amorphous Si68Nb27La5 oxide; r²SCAN+rVV10 (remark: a learned potential made the glass; the cells have voids); Cahill-Pohl minimum thermal conductivity at 300 K 0.80 W/(m K); Cahill-Pohl minimum thermal conductivity at high temperature 0.87 W/(m K); longitudinal speed of sound 4.46 km/s; transverse speed of sound 2.65 km/s
amorphous Zr67La25Ta8 oxide; r²SCAN+rVV10 (remark: a learned potential made the glass); Cahill-Pohl minimum thermal conductivity at 300 K 0.95 W/(m K); Cahill-Pohl minimum thermal conductivity at high temperature 1.1 W/(m K); longitudinal speed of sound 5.35 km/s; transverse speed of sound 2.80 km/s
Si0.84Al0.16O0.608N0.875 glass; r²SCAN+rVV10 (remark: a learned potential made the glass); Cahill-Pohl minimum thermal conductivity at 300 K 1.5 W/(m K); Cahill-Pohl minimum thermal conductivity at high temperature 2.1 W/(m K); longitudinal speed of sound 9.09 km/s; transverse speed of sound 5.18 km/s
Si75C25 glass (density 2.384 g/cm³); r²SCAN+rVV10 (remark: a learned potential made the glass); Cahill-Pohl minimum thermal conductivity at 300 K 1.2 W/(m K); Cahill-Pohl minimum thermal conductivity at high temperature 1.5 W/(m K); longitudinal speed of sound 8.06 km/s; transverse speed of sound 4.98 km/s
amorphous Al49Y24Hf18Zr9 oxide; r²SCAN+rVV10 (remark: a learned potential made the glass); Cahill-Pohl minimum thermal conductivity at 300 K 1.1 W/(m K); Cahill-Pohl minimum thermal conductivity at high temperature 1.2 W/(m K); longitudinal speed of sound 5.78 km/s; transverse speed of sound 3.05 km/s
amorphous In72Zn28 oxide; r²SCAN+rVV10 (remark: a learned potential made the glass); Cahill-Pohl minimum thermal conductivity at 300 K 0.87 W/(m K); Cahill-Pohl minimum thermal conductivity at high temperature 0.96 W/(m K); longitudinal speed of sound 4.85 km/s; transverse speed of sound 2.38 km/s
amorphous Si50K30P12Na8 oxide; r²SCAN+rVV10 (remark: a learned potential made the glass); Cahill-Pohl minimum thermal conductivity at 300 K 0.77 W/(m K); Cahill-Pohl minimum thermal conductivity at high temperature 0.83 W/(m K); longitudinal speed of sound 4.38 km/s; transverse speed of sound 2.49 km/s
55HfO2–26ZrO2–19TiO2 glass (mol%); r²SCAN+rVV10 (remark: a learned potential made the glass); Cahill-Pohl minimum thermal conductivity at 300 K 0.98 W/(m K); Cahill-Pohl minimum thermal conductivity at high temperature 1.1 W/(m K); longitudinal speed of sound 5.12 km/s; transverse speed of sound 2.65 km/s
77HfO2–13TiO2–10SiO2 glass (mol%); r²SCAN+rVV10 (remark: a learned potential made the glass); Cahill-Pohl minimum thermal conductivity at 300 K 0.94 W/(m K); Cahill-Pohl minimum thermal conductivity at high temperature 1.0 W/(m K); longitudinal speed of sound 4.91 km/s; transverse speed of sound 2.55 km/s
Ge49Sb7Se22Te22 glass; r²SCAN+rVV10 (remark: a learned potential made the glass; its conductivities tend to be high); Cahill-Pohl minimum thermal conductivity at 300 K 0.35 W/(m K); Cahill-Pohl minimum thermal conductivity at high temperature 0.36 W/(m K); longitudinal speed of sound 2.82 km/s; transverse speed of sound 1.57 km/s
amorphous C72H28 at 2.044 g/cm³; r²SCAN+rVV10 (remark: a learned potential made the glass); Cahill-Pohl minimum thermal conductivity at 300 K 1.9 W/(m K); Cahill-Pohl minimum thermal conductivity at high temperature 3.4 W/(m K); longitudinal speed of sound 10.7 km/s; transverse speed of sound 6.01 km/s
amorphous Ta54Ge26Ti20 oxide; r²SCAN+rVV10 (remark: a learned potential made the glass); Cahill-Pohl minimum thermal conductivity at 300 K 0.81 W/(m K); Cahill-Pohl minimum thermal conductivity at high temperature 0.87 W/(m K); longitudinal speed of sound 4.22 km/s; transverse speed of sound 2.34 km/s
Ge32Sb16Se31Te21 glass; r²SCAN+rVV10 (remark: a learned potential made the glass; its conductivities tend to be high); Cahill-Pohl minimum thermal conductivity at 300 K 0.30 W/(m K); Cahill-Pohl minimum thermal conductivity at high temperature 0.31 W/(m K); longitudinal speed of sound 2.54 km/s; transverse speed of sound 1.39 km/s
37In2O3–42.5SnO2–20.5ZrO2 glass (mol%); r²SCAN+rVV10 (remark: a learned potential made the glass); Cahill-Pohl minimum thermal conductivity at 300 K 0.91 W/(m K); Cahill-Pohl minimum thermal conductivity at high temperature 1.0 W/(m K); longitudinal speed of sound 5.05 km/s; transverse speed of sound 2.54 km/s
amorphous Sb35Ge7Te58; r²SCAN+rVV10 (remark: a learned potential made the glass; its conductivities tend to be high); Cahill-Pohl minimum thermal conductivity at 300 K 0.24 W/(m K); Cahill-Pohl minimum thermal conductivity at high temperature 0.24 W/(m K); longitudinal speed of sound 2.22 km/s; transverse speed of sound 1.18 km/s
amorphous Zn71Ga15W14 oxide; r²SCAN+rVV10 (remark: a learned potential made the glass); Cahill-Pohl minimum thermal conductivity at 300 K 0.88 W/(m K); Cahill-Pohl minimum thermal conductivity at high temperature 0.97 W/(m K); longitudinal speed of sound 4.75 km/s; transverse speed of sound 2.33 km/s